DFT results

At the r2SCAN+rVV10 level, Sr₃Sb₄ (strontium antimonide) (Fdd2) shows a formation energy of -1.01 eV/atom.
According to r2SCAN+rVV10, PbGaBrCl₄ (C2/m) has a formation energy of -1.30 eV/atom.
At the r2SCAN level, Sc₃NiSi₃ (scandium nickel silicide) (C2/m) shows a formation energy of -0.89 eV/atom.
According to r2SCAN+U+rVV10, Li₂Mn(SO₄)₂·2H₂O (P2₁/c) has a formation energy of -1.70 eV/atom.
According to r2SCAN, Rb₂K₅Au₅O₂ (rubidium potassium gold oxide) (Immm) has a formation energy of -0.67 eV/atom.
At the r2SCAN level, the Hf-Ta-Fe compound Hf₄TaFe₅ (P4/mmm) shows a formation energy of -0.12 eV/atom.
According to r2SCAN, the Mg-Ni-Ga compound MgNiGa₄ (Cmcm) has a formation energy of -0.22 eV/atom.
According to r2SCAN, SrSnO3 (P21/c) has a formation energy of -2.41 eV/atom.
At the r2SCAN level, Fe₆CoGe (iron cobalt germanide) (R3̄m) shows a formation energy of -0.08 eV/atom.
At the r2SCAN level, K₂ReH₉ (potassium rhenium hydride) (P6̄2m) shows a formation energy of -0.33 eV/atom.
According to r2SCAN, full-Heusler Fe₂TaAl has a formation energy of -0.29 eV/atom.
At the r2SCAN+U level, YNiPuO₆ (yttrium nickel plutonium oxide) (P3̄1c) shows a formation energy of -2.51 eV/atom.
At the r2SCAN level, the Ca-Pt-Ag-Ga compound Ca₂Pt₃AgGa₄ (P4̄m2) shows a formation energy of -0.80 eV/atom.
At the r2SCAN+U level, Fe3O2F4 (C2) shows a formation energy of -2.22 eV/atom.
According to r2SCAN, LiRa₂ReO₆ (lithium radium rhenium oxide) (Fm3̄m) has a formation energy of -2.52 eV/atom.
According to r2SCAN, Rb3NaPb2F9 (P-3m1) has a formation energy of -2.67 eV/atom.
According to r2SCAN, Y₂PtGeSi (C2/m) has a formation energy of -1.14 eV/atom.
According to r2SCAN, La4Ga3 (R-3) has a formation energy of -0.53 eV/atom.
According to r2SCAN, RbRhIO6 (P312) has a formation energy of -0.83 eV/atom.
At the r2SCAN+rVV10 level, TaNb₅Te₁₂ (tantalum niobium telluride) (C2/m) shows a formation energy of -0.49 eV/atom.
At the r2SCAN+rVV10 level, K₂MnAuS₄ (potassium manganese gold sulfide) (Fddd) shows a formation energy of -0.77 eV/atom.
According to r2SCAN, the Mg-Pd-Ga compound Mg₅Pd₂Ga₅ (C2/m) has a formation energy of -0.36 eV/atom.
According to r2SCAN+rVV10, the Sr-Zn-Bi compound Sr₂ZnBi₂ (Pbcm) has a formation energy of -0.86 eV/atom.
At the r2SCAN level, Li₃GdP₂ (lithium gadolinium phosphide) (P3̄m1) shows a formation energy of -1.14 eV/atom.